{"compound": "BiScAs₂Se₄Te₂", "space_group": "Cm", "method": "LDA", "harmonic average of the effective mass of holes over crystal directions [m_e]": 0.347}